Computed values

Formula & System & Functional & Remark & Result \\
\hline
MFM capacitor at V = 0 (film: Pca21 Hf0.5Zr0.5O2 (001), both electrodes: Mo (110)) & 8 cation planes thick, ordered alloy, bcc Mo strained to fit the film, abrupt single-domain model, polarization counted from cubic fluorite, with 1 O removed for each outermost cation at its top interface, at the bottom electrode & LDA on r2SCAN+rVV10 geometries & the same calculation in r2SCAN+rVV10 missed its lab check; includes any change in the interface's bonding & electron barrier change ΔΦn upon polarization switching (away from the electrode minus toward it) -0.21 eV \\
shorted capacitor of wurtzite AlN (0001) on Pt(111) and under Ti-ended TiN(111) & 8 cation planes thick, fcc Pt and rock-salt TiN strained to fit the film, abrupt single-domain model, at the bottom electrode & LDA on r2SCAN+rVV10 geometries & the same calculation in r2SCAN+rVV10 missed its lab check; an electrode reconstructed; includes any change in the interface's bonding & electron barrier change ΔΦn upon polarization switching (away from the electrode minus toward it) -0.01 eV \\
MFM capacitor at V = 0 (film: Pca21 HfO2 (001), both electrodes: W (110)) & 8 cation planes thick, bcc W strained to fit the film, abrupt single-domain model, polarization counted from cubic fluorite, with 1/2 H added for each outermost cation at its top interface, at the bottom electrode & TASK on r2SCAN+rVV10 geometries & the same calculation in r2SCAN+rVV10 missed its lab check; includes any change in the interface's bonding & electron barrier change ΔΦn upon polarization switching (away from the electrode minus toward it) -0.51 eV \\
shorted Hf0.5Zr0.5O2-based FeCAP (Pca21 phase, (001) orientation) with CoSi2(001) electrodes terminated by silicon & 8 cation planes thick, ordered alloy, fluorite-type CoSi2 strained to fit the film, abrupt single-domain model, polarization counted from cubic fluorite, with 1/2 O removed for each outermost cation at its top interface, at the top electrode & RPBE on r2SCAN+rVV10 geometries & the same calculation in r2SCAN+rVV10 missed its lab check; the electrode is strained by up to 5.1%; includes any change in the interface's bonding & electron barrier change ΔΦn upon polarization switching (away from the electrode minus toward it) 0.42 eV \\
metal-ferroelectric-metal stack of (111)-oriented Pca2_1 Hf0.5Zr0.5O2 and Pt(111) electrodes at zero bias & 6 cation planes thick, ordered alloy, fcc Pt strained to fit the film, abrupt single-domain model, polarization counted from cubic fluorite, with 1/2 O removed for each outermost cation at its top interface, at the bottom electrode & PBEsol with a finer k-mesh on r2SCAN+rVV10 geometries & the same calculation in r2SCAN+rVV10 missed its lab check; an electrode reconstructed; includes any change in the interface's bonding & electron barrier change ΔΦn upon polarization switching (away from the electrode minus toward it) 0.03 eV \\
polar Pca2_1 Hf0.5Zr0.5O2(001) slab between the Ti faces of two TiN(111) electrodes shorted together & 8 cation planes thick, ordered alloy, rock-salt TiN strained to fit the film, abrupt single-domain model, polarization counted from cubic fluorite, with 1/2 O removed and 1/2 F added for each outermost cation at its top interface, at the top electrode & LDA on r2SCAN+rVV10 geometries & the same calculation in r2SCAN+rVV10 missed its lab check; includes any change in the interface's bonding & electron barrier change ΔΦn upon polarization switching (away from the electrode minus toward it) 0.11 eV \\
MFM capacitor at V = 0 (film: Pca21 Hf0.5Zr0.5O2 (001), both electrodes: W (110)) & 8 cation planes thick, ordered alloy, bcc W strained to fit the film, abrupt single-domain model, polarization counted from cubic fluorite, with 1/2 O removed and 1/2 F added for each outermost cation at its top interface, at the bottom electrode & PBEsol on r2SCAN+rVV10 geometries & the same calculation in r2SCAN+rVV10 missed its lab check; includes any change in the interface's bonding & electron barrier change ΔΦn upon polarization switching (away from the electrode minus toward it) -0.42 eV \\
short-circuited capacitor of tetragonal P4mm PbZr0.5Ti0.5O3(001) with Rh-terminated RhAl(001) electrodes & 16 cation planes thick, ending in (Zr,Ti)O2 below and PbO above, ordered alloy, CsCl-type RhAl strained to fit the film, abrupt single-domain model, at the top electrode & PBEsol on r2SCAN+rVV10 geometries & the same calculation in r2SCAN+rVV10 missed its lab check; the electrode is strained by up to 5.2%; a band edge is near the Fermi level in r2SCAN+rVV10, so carriers may spill into the film; includes any change in the interface's bonding & electron barrier change ΔΦn upon polarization switching (away from the electrode minus toward it) 0.53 eV \\
short-circuited VN(111)/Al0.86Sc0.14N(0001)/VN(111) capacitor with a wurtzite film and V-terminated electrodes & monodomain ordered-alloy ferroelectric (zigzag minority-cation chains) 8 cation layers thick, B1 VN constrained to its in-plane lattice, abrupt interfaces & PBEsol with a finer k-mesh on r2SCAN+rVV10 geometries & the same calculation in r2SCAN+rVV10 missed its lab check; includes any change in the interface's bonding & electron barrier change ΔΦn upon polarization switching (away from the electrode minus toward it) -0.84 eV \\
a shorted capacitor of wurtzite Al0.67Sc0.33N (0001) between Mo(110) electrodes & 8 cation planes thick, ordered alloy with zigzag chains of the rarer cation, bcc Mo strained to fit the film, abrupt single-domain model, with Ru in place of the metal of the electrode's first plane at its top interface, at the bottom electrode & TASK on r2SCAN+rVV10 geometries & the same calculation in r2SCAN+rVV10 missed its lab check; an electrode reconstructed; includes any change in the interface's bonding & electron barrier change ΔΦn upon polarization switching (away from the electrode minus toward it) -0.34 eV \\
wurtzite-phase AlN(0001) layer between two platinum (111) contacts held at the same potential & 8 cation planes thick, fcc Pt strained to fit the film, abrupt single-domain model, with 1 N added for each outermost cation at its top interface, at the top electrode & LDA on r2SCAN+rVV10 geometries & the same calculation in r2SCAN+rVV10 missed its lab check; an electrode reconstructed; includes any change in the interface's bonding & electron barrier change ΔΦn upon polarization switching (away from the electrode minus toward it) 1.59 eV \\
MFM capacitor at V = 0 (film: Pca21 ZrO2 (001), both electrodes: Zr (0001)) & 8-cation-plane film, Zr (hcp) strained to match, abrupt contacts, single-domain state, P vs. cubic fluorite & PBEsol with a finer k-mesh on r2SCAN+rVV10 geometries & the same calculation in r2SCAN+rVV10 missed its lab check; the electrode is strained by up to 6.2%; an electrode reconstructed; includes any change in the interface's bonding & electron barrier change ΔΦn upon polarization switching (away from the electrode minus toward it) 0.14 eV \\
MFM capacitor at V = 0 (film: Pca21 Hf0.5Zr0.5O2 (111), both electrodes: Ru (0001)) & 6 cation planes thick, ordered alloy, hcp Ru strained to fit the film, abrupt single-domain model, polarization counted from cubic fluorite, with Ge in place of all the outermost cations at its top interface, at the top electrode & LDA on r2SCAN+rVV10 geometries & the same calculation in r2SCAN+rVV10 missed its lab check; includes any change in the interface's bonding & electron barrier change ΔΦn upon polarization switching (away from the electrode minus toward it) 0.14 eV \\
a shorted capacitor of polar (Pca21) Hf0.5Zr0.5O2 (111) between Ir(111) electrodes & 6 cation planes thick, ordered alloy, fcc Ir strained to fit the film, abrupt single-domain model, polarization counted from cubic fluorite, with 1/2 O removed and 1/2 N added for each outermost cation at its top interface, at the top electrode & LDA on r2SCAN+rVV10 geometries & the same calculation in r2SCAN+rVV10 missed its lab check; includes any change in the interface's bonding & electron barrier change ΔΦn upon polarization switching (away from the electrode minus toward it) 0.22 eV \\
wurtzite-phase Al0.86Sc0.14N(0001) layer between two iridium (111) contacts held at the same potential & thickness 8 cation planes, cation-ordered alloy (zigzag chains of the less abundant cation), fcc-Ir strained in plane to the ferroelectric, atomically sharp interfaces, monodomain & RPBE on r2SCAN+rVV10 geometries & the same calculation in r2SCAN+rVV10 missed its lab check; includes any change in the interface's bonding & electron barrier change ΔΦn upon polarization switching (away from the electrode minus toward it) -0.30 eV \\
shorted Pt(111)/w-Al0.67Sc0.33N(0001)/Au(111) stack, listed bottom/film/top & 8 cation planes thick, ordered alloy with zigzag chains of the rarer cation, fcc Pt and fcc Au strained to fit the film, abrupt single-domain model, at the bottom electrode & r2SCAN+rVV10 & this method missed its lab check; includes any change in the interface's bonding & electron barrier change ΔΦn upon polarization switching (away from the electrode minus toward it) -0.35 eV; screening length λ_eff -0.015 Å \\